In4AlPSb4 (space group R3m) by DFT (PBEsol) -> volume per atom 31.6 Å³ per atom
Hf2GeN (space group P63/mmc), +2.4% biaxial strain in the (0001) plane by DFT-LDA -> volume per atom 14.9 Å³ per atom
Mo2NbRu2Cu (space group P4mm) by HSE06 hybrid DFT -> volume per atom 14.6 Å³ per atom
Pb4SSeTe2 (space group R3m) by DFT (PBEsol) -> volume per atom 32.6 Å³ per atom